Q: What does r2SCAN+U give for KFe$_{3}$(HAsO$_{4}$)$_{2}$(AsO$_{4}$)$_{2}$ in C2/c, #15?
A: The electron DOS mass m$_{de}$ is 14 m₀, the CB effective density of states at 300 K is 1.4e+21 cm⁻³, the energy separation to the next conduction band of the same spin is 0.04 eV, the m$_{h}$* is 16 m₀, the effective hole mass for density of states calculations is 8.5 m₀ and the N$_{v}$ at 300 K is 6.2e+20 cm⁻³.

Q: What does DFT (r2SCAN) give for TiNiRuIr in Pmmm?
A: The avg. Im ε$_{inter}$ for λ from 800 to 2500 nm is 44.

Q: What does DFT (r2SCAN) give for NiAgAl$_{2}$ in P4/mmm, #123?
A: The reflectance dip wavelength is 570 nm and the reflectance at the local minimum of the reflection spectrum is 52 %.

Task: estimate the DFT (r2SCAN) result for YPt$_{2}$Ge$_{2}$ in C2/m, #12.
Answer: volume-normalized absorption cross section of a small nanosphere in water (400–700 nm) 18 μm²/μm³ and volume-normalized absorption cross section of a small nanosphere in water (700–1350 nm) 5.8 μm²/μm³

Q: What does DFT (r2SCAN) give for V$_{2}$CoRh in P4/mmm, #123?
A: The 450 nm reflectance is 64 %, the 550 nm reflectance is 60 %, the 633 nm reflectance is 61 % and the 650 nm reflectance is 62 %.

Q: What does DFT (r2SCAN) give for PbAlO(AsO4) in C2/c?
A: The E_above_hull is 52 meV per atom, the cohesive energy per atom is 4.90 eV per atom, the calculated density is 6.53 g/cm³ and the heat of formation with spin-orbit effects included is -1.927 eV per atom.

Task: estimate the DFT (r2SCAN) result for Ca2Ir2InGe3 in Cm.
Answer: C$_{46}$ 2.9 GPa

Q: What does hybrid DFT (HSE06) give for Rb2CoBr2F2 in C2/m?
A: The largest absolute integrated magnetization in any Co atomic sphere is 2.53 μ_B.

Q: What does DFT (r2SCAN) give for ScCo$_{2}$GeC in Cmcm, #63?
A: The 450 nm reflectance is 47 %, the 550 nm reflectance is 47 %, the 633 nm reflectance is 50 % and the 650 nm reflectance is 52 %.

Task: estimate the DFT (r2SCAN) result for Zr$_{6}$RhBi in Pm-3, #200 (remark: metallic, and in good metals electrons carry most of the heat).
Answer: ratio of bulk to shear moduli (K/G) 3.79, compressional wave velocity 4.26 km s⁻¹, transverse sound velocity 1.88 km s⁻¹, mean sound speed 2.12 km s⁻¹, Θ$_{D}$ 228 K and amorphous limit of the lattice thermal conductivity 0.58 W/m-K

Q: What does DFT (r2SCAN) give for SrIr$_{2}$CuGa$_{4}$ in R-3m, #166?
A: The calculated E$_{g}$^SOC is 0.00 eV.

Task: estimate the r2SCAN shifted to the HSE06 gap result for CsAgGeF$_{6}$ in P312, #149.
Answer: direct-transition absorption onset at α = 1 × 10⁴ cm⁻¹ 7.54 eV, calculated offset of the absorption onset above the band gap 2.46 eV, direct-transition absorption onset at α = 10 × 10⁴ cm⁻¹ 8.43 eV, direct contribution to the absorption coefficient at 589 nm 0.00 per μm and ideal solar cell efficiency η (thickness L = 0.5 μm, direct absorption) 0.0 %

Task: estimate the DFT (r2SCAN) result for Nb5SiB2 in I4/mcm.
Answer: shear modulus G 157 GPa, E-modulus 384 GPa, transverse contraction ratio 0.22, calculated density 7.52 g/cm³, incompressibility K 227 GPa and elastic anisotropy (universal index) 0.03

Q: What does hybrid DFT (HSE06) give for Na$_{3}$Pu$_{3}$TeS$_{8}$ in R-3m, #166?
A: The calculated band-gap energy is 2.0 eV.

Task: estimate the DFT (r2SCAN) result for Sc2Zr3Rh2 in C2/m.
Answer: calculated band-gap energy 0.0 eV

Q: What does DFT (r2SCAN) give for Ag$_{5}$Au$_{3}$S$_{4}$ in P1, #1?
A: The bulk modulus B$_{0}$ is 30 GPa.

Q: What does DFT (r2SCAN) give for Co$_{2}$CuGa$_{3}$ in P4/mmm, #123?
A: The maximum sphere-projected spin moment is 0.79 μ_B.

Q: What does DFT (r2SCAN) give for HfTaFe$_{2}$ in P4/mmm, #123?
A: The logarithmic volume derivative of the magnetic moment is 2.11 and the incompressibility K is 183 GPa.

Task: estimate the r2SCAN+rVV10 result for MnPdTe2 in R3m.
Answer: logarithmic volume derivative of the magnetic moment 0.29 and incompressibility K 33.3 GPa

Q: What does DFT (r2SCAN) give for Sr$_{2}$Au$_{5}$Sn$_{3}$ in Ibam, #72?
A: The DOS at E$_{F}$ with SOC is 0.38 per eV per atom.

Task: estimate the DFT (r2SCAN) result for Ir$_{2}$CrSi in I4/mmm, #139.
Answer: volume per atom 13 Å3/atom

Q: What does DFT (r2SCAN) give for the 193Ir Mössbauer spectrum of La2Ir5Ge3 in Ibam?
A: The site-averaged isomer shift δ$_{IS}$ (rel. to Ir metal) is 0.22 mm/s.

Q: What does r2SCAN+rVV10 give for FrLiMnS$_{2}$ in I-4m2, #119?
A: The size of the S NMR quadrupolar coupling C$_{Q}$ is 5.81 MHz and the position of the highest-frequency peak in the sulfur NQR spectrum is 3.05 MHz.

Task: estimate the DFT (r2SCAN) result for Pd₂NdSi₂ in No. 139.
Answer: palladium electric field gradient (V$_{zz}$) 1.26 ×10²¹ V/m², quadrupole asymmetry parameter for palladium 0.00, size of the Pd NMR quadrupolar coupling C$_{Q}$ 20.1 MHz, position of the highest-frequency peak in the palladium NQR spectrum 6.04 MHz, silicon electric field gradient (V$_{zz}$) 1.33 ×10²¹ V/m² and quadrupole asymmetry parameter for silicon 0.00

Q: What does DFT (r2SCAN) give for Sr$_{4}$Au$_{2}$Zn in R-3m, #166?
A: The real part of the relative permittivity at 633 nm is -2.0 and the absorptive part ε$_{2}$ of the complex permittivity for 633 nm light is 6.0.

Q: What does r2SCAN+U give for Rb2CeCuF8 in P-1?
A: The average QTAIM atomic volume of Rb is 25.0 Å^3, the average QTAIM atomic volume of Ce is 14.9 Å^3, the average QTAIM atomic volume of Cu is 10.7 Å^3 and the average QTAIM atomic volume of F is 15.1 Å^3.

Task: estimate the DFT (r2SCAN) result for Pt3AgZn6 in P21/m.
Answer: NN Pt–Zn separation 2.62 Å and NN Ag–Zn separation 2.70 Å

Task: estimate the DFT (r2SCAN) result for Pd$_{2}$AgGa$_{8}$ in C2/m, #12.
Answer: hyperbolic spectral bandwidth Δ(ħω) 0.00 eV and avg. Im ε$_{inter}$ for λ from 800 to 2500 nm 65

Task: estimate the r2SCAN+rVV10 result for Ba$_{5}$P$_{2}$OSe in Cmc2$_{1}$, #36.
Answer: bulk modulus B$_{0}$ 30 GPa

Q: What does r2SCAN+rVV10 give for FrInP$_{2}$S$_{7}$ in C2, #5?
A: The calculated band-gap energy is 2.4 eV.

Task: estimate the DFT (r2SCAN) result for NaTiSn(PO$_{4}$)$_{3}$ in R3c, #161.
Answer: size of the Ti NMR quadrupolar coupling C$_{Q}$ 3.03 MHz, position of the highest-frequency peak in the titanium NQR spectrum 0.650 MHz, tin electric field gradient (V$_{zz}$) 0.87 ×10²¹ V/m², quadrupole asymmetry parameter for tin 0.00, phosphorus electric field gradient (V$_{zz}$) 0.82 ×10²¹ V/m² and quadrupole asymmetry parameter for phosphorus 0.44

Task: estimate the DFT (r2SCAN) result for Fe$_{3}$Pt$_{5}$ in Ibam, #72.
Answer: enthalpy of formation -0.3 eV per atom